crystal & space group & case & theory & remark & result \\
\hline
La$_3$Y$_3$Zn$_3$AlSn$_2$ & Imm2 & on the lattice of La3Y3Zn3AlGa2 & MACE-MPA-0 (machine-learned potential) & without LO-TO splitting & top optical phonon 221 cm⁻¹ \\
MgNbSb & P4/nmm & - & PET-OMAD-S (machine-learned potential) & doubtful: the cell is unstable against strain in DFT & bulk modulus 81 GPa \\
GaAl$_2$BN$_4$ & I-42m & -1% biaxial strain in the (001) plane & DFT-r2SCAN & - & lattice constant a 4.203 Å; lattice constant c 8.383 Å; density 4.274 g/cm³; mean distance to the nearest neighbour 1.720 Å; shortest distance from N to its first shell of neighbours 1.613 Å; longest distance from N to its first shell of neighbours 1.613 Å \\
ordered Sn$_{0.5}$Ge$_{0.5}$Te$_{1.75}$Se$_{0.25}$ & P1 & - & DFT-PBEsol & - & calculated band gap 0.00 eV \\
La$_2$Ni$_2$GeAs & P-6m2 & - & DFT-PBEsol & - & density of states within about 0.2 eV of the Fermi level 0.659 states/eV per atom; shear modulus (Hill average) 37.91 GPa; Young's modulus (Hill average) 101.1 GPa; elastic constant C11 160.1 GPa; elastic constant C12 98.99 GPa; elastic constant C13 69.52 GPa \\
NbW$_5$Ta$_2$ & I4/mmm & - & DFT (LDA) & - & energy of formation -0.10 eV per atom \\
HgBeZn2S2Se2 & P2 & +3% shear strain between [001] and [010] & DFT-HSE06 & - & mean distance to the nearest neighbour 2.285 Å; shortest distance from Hg to its first shell of neighbours 2.532 Å; longest distance from Hg to its first shell of neighbours 2.607 Å \\
GeSi$_5$ & Imm2 & - & PET-MAD-S 1.6 (machine-learned potential) & - & volume 20.6 Å³ per atom \\